First-principles data

[r2SCAN meta-GGA] RuV3S6 (space group P6322): cell volume per atom = 15.8 Å^3/atom
[r2SCAN meta-GGA] Sc3AuC (space group P-6): cell volume per atom = 17.4 Å^3/atom
[r2SCAN meta-GGA] ordered Zr0.75Ti0.25Sb (space group R3): cell volume per atom = 22.1 Å^3/atom
[r2SCAN meta-GGA] CePdGeH (space group P4/nmm): cell volume per atom = 16.7 Å^3/atom
[r2SCAN+rVV10] Rb3Ba2PaTe6 (space group C2/m): cell volume per atom = 42.5 Å^3/atom
[r2SCAN+U] NaPu4Cl10 (space group I4/m): cell volume per atom = 27.0 Å^3/atom
[r2SCAN+rVV10] C26H18Br4CuN4O2 (space group P-1): cell volume per atom = 11.3 Å^3/atom
[r2SCAN meta-GGA] SrCa4Au2 (space group P2_1/m): cell volume per atom = 32.7 Å^3/atom
[r2SCAN meta-GGA] Y2PdAg6 (space group C2/m): cell volume per atom = 19.4 Å^3/atom
[r2SCAN meta-GGA] SrAg4In8 (space group I4/mmm): cell volume per atom = 23.0 Å^3/atom
[r2SCAN meta-GGA] ZrNbCr4 (space group F-43m): cell volume per atom = 14.3 Å^3/atom
[r2SCAN+rVV10] Rb3NdBi2S6 (space group C2/m): cell volume per atom = 28.6 Å^3/atom